First-principles data

According to r2SCAN on r2SCAN+rVV10 geometries, a slab model of the orthorhombic Pca21 HfO2 (001) surface (free-standing, 6 cation layers) (polar c axis, 1×2 cell, 2 OH⁻ on the P+ face and 2 H⁺ on the P− face, 2 Al_Hf + 1 V_O per 52 Å² cell, Al in the outermost cation layer of the P− face) (remark: not checked against measurements; sensitive to the arrangement of H) has a change in the vacuum level difference across the slab relative to the undoped slab (positively polarised face minus negatively polarised face) of -0.30 eV.
According to PBEsol on r2SCAN+rVV10 geometries, a slab model of the orthorhombic Pca21 Hf0.5Zr0.5O2 (100) surface (free-standing, 6 cation layers) (polar axis c, Hf and Zr in alternate planes, 1×2 cell, bare, doped with 2 N for O and 1 O vacancy per 51 Å² cell, dopants in the middle layers) (remark: not checked against measurements; the doped film is only metastable; its sign can depend on which middle layer the dopants took) has a doping-induced change in the work function difference between faces (initially higher vacuum-level face minus initially lower) of -0.19 eV.